First-principles data

MgZnO2 (No. 156), tin dopant on a zinc site (Sn_Zn), 1 out of 9 by r²SCAN+D3(BJ) (remark: doubtful: it includes the strain energy of another functional's geometry) -> substitution energy 2.20 eV
FeCoPt4Ni2 (No. 139), (1 0 0) slab, 5.7 Å thin film by DFT (PBEsol) -> E_vac − E_F 5.32 eV
Ta2NbNi3Al6 (No. 8), neutral aluminum vacancy (V_Al) (site 1 of 6), 36-atom supercell, elemental reference states by r²SCAN+SOC (remark: doubtful: it includes the strain energy of another functional's geometry) -> defect formation energy 2.03 eV
MgZn5O6 (No. 3) by HSE06 hybrid DFT -> theoretical max. energy gap near E_F 2.811 eV, theoretical energy separation between the highest filled and lowest empty states 2.811 eV
TiNb2Si3Ge3 (No. 5) by r2SCAN meta-GGA -> theoretical density 6.508 g/cm^3, mean nearest-neighbour distance 2.612 Å, unit-cell parameter a 4.854 Å, b lattice parameter 8.434 Å, lattice constant c 6.679 Å, angle between the a and c axes of the conventional cell 90.14 °
B-tantalum pentoxide, iridium dopant on a tantalum site (Ir_Ta), Ir doping level: 12.5% by r2SCAN meta-GGA -> unit-cell parameter a 12.83 Å, b lattice parameter 4.844 Å, lattice constant c 5.500 Å, mean dopant-site bond length (CN = 6) 1.959 Å, atomic volume change ΔΩ/Ω_0 -0.778 %
Mg3ZnAl (No. 12), (1 1 0) slab, 8.4 Å thin film by PET-OMat-S (machine-learned potential) -> surface energy per unit area 0.64 J m⁻²
IrPdCuGa (No. 216) by GAM -> density of electronic states g(E) within roughly 0.4 eV on either side of the Fermi level 0.446 states/eV per atom
ScAg5 (No. 123), copper dopant on a silver site (Cu_Ag) (next to 10 Ag), 1 out of 20 by r2SCAN meta-GGA -> substitution energy 0.40 eV
magnesium nitride (No. 194), carbon dopant on a nitrogen site (C_N) (5-fold site), 1 out of 28 by PET-OMat-S+D3(BJ) (machine-learned potential) -> substitution energy 4.46 eV
HfTiTaPd (No. 99), (1 1 0) slab, 4.6 Å thin film by mBEEF -> theoretical electronic band gap 0.00 eV
Fe4IrCoSi2 (No. 115), neutral cobalt on the iridium site (Co_Ir), 32-atom supercell by r2SCAN meta-GGA -> largest displacement of a host atom 0.080 Å
Ru2Ni3Cu2 (No. 166), (11-20) slab, 6.5 Å thin film by DFT (PBEsol) -> E_vac − E_F 4.60 eV
InGa6AlN8 (No. 156), neutral gallium vacancy (V_Ga) (site 1 of 6), 48-atom supercell, elemental reference states by r2SCAN meta-GGA -> defect formation energy 7.55 eV
Hf4S3Se4Te (No. 156), zirconium dopant on a hafnium site (Zr_Hf) (site 2 of 4), Zr doping level: 25% by r2SCAN meta-GGA -> density of electronic states g(E) within roughly 0.4 eV on either side of the Fermi level 0.186 states/eV per atom
SnGeSe4 (No. 15), isolated sheet, 1L by HSE12 -> VBM depth below vacuum 6.52 eV
PZT 50/50 (No. 8), neutral oxygen vacancy (V_O) (next to 1 Pb, 1 Ti and 1 Zr), 40-atom supercell by MS2 -> theoretical energy separation between the highest filled and lowest empty states 1.218 eV
TaNbB2 (No. 123) by r2SCAN meta-GGA -> theoretical density 10.11 g/cm^3, mean nearest-neighbour distance 2.298 Å, mean bond length at the Ta site for 6-fold coordination 2.298 Å, mean bond length at the Nb site for 6-fold coordination 2.298 Å
CdZnSe2 (No. 31), (1 0 0) slab, 6.2 Å thin film by r2SCAN meta-GGA -> surface energy per unit area 0.35 J m⁻²
Ta2Mo2S5Se3 (No. 156), scandium dopant on a tantalum site (Sc_Ta) (next to 3 S and 3 Se), 1 out of 6 by MS1 -> density of electronic states g(E) within roughly 0.4 eV on either side of the Fermi level 0.310 states/eV per atom
Sc3PdGaSn (No. 139) by HSE06 hybrid DFT -> E_f -0.74 eV atom⁻¹
Ag4Al3 (No. 139), (0 0 1) slab, 13.9 Å thin film by BLYP -> surface energy per unit area 0.67 J m⁻²
Ge2SnSi2C3 (No. 1) by PET-MAD-S 1.6 (machine-learned potential) -> cell volume per atom 14.4 Å³ per atom
Ti5Sn3 (No. 193), manganese dopant on a tin site (Mn_Sn), 1 out of 12 by HSE06 hybrid DFT -> substitution energy 3.06 eV
Y5NiAu4 (No. 123), (1 1 0) slab, 5.0 Å thin film by r²SCAN+rVV10 -> E_vac − E_F 3.33 eV
Sc4CuC2Sb (No. 187), neutral antimony on the copper site (Sb_Cu), 32-atom supercell by r2SCAN meta-GGA -> density of electronic states g(E) within roughly 0.4 eV on either side of the Fermi level 0.428 states/eV per atom
MgZnSe2 (No. 8), neutral selenium vacancy (V_Se) (next to 4 Zn), biaxial ε_∥ = +0.8% in (10-10) ({211} in cubic indices), 32 atoms/cell by HISS+SOC -> theoretical max. energy gap near E_F 2.446 eV, theoretical energy separation between the highest filled and lowest empty states 2.446 eV
ScAlCl6 (No. 146), neutral aluminum on the scandium site (Al_Sc), 32-atom supercell, elemental reference states by DFT-LDA (remark: doubtful: it includes the strain energy of another functional's geometry) -> defect formation energy 2.40 eV
Lu4Co2Sn5 (No. 12) by PET-OMat-S (machine-learned potential) -> E_f -0.52 eV atom⁻¹
In8P3As5 (No. 156), aluminum dopant on an indium site (Al_In) (site 3 of 8), 1 out of 24 by HSE06 hybrid DFT (remark: doubtful: it includes the strain energy of another functional's geometry) -> substitution energy -0.53 eV
BiSb7O14 (P1) by HSE06 hybrid DFT (remark: doubtful: it includes the strain energy of another functional's geometry) -> ΔH_mix relative to Bi4O7 (P-1) and Sb4O7 (P-1) -30.76 meV per atom
ScPt3Ga3 (No. 148), neutral scandium vacancy (V_Sc), 28-atom supercell by DFT (PBEsol) -> density of electronic states g(E) within roughly 0.4 eV on either side of the Fermi level 0.294 states/eV per atom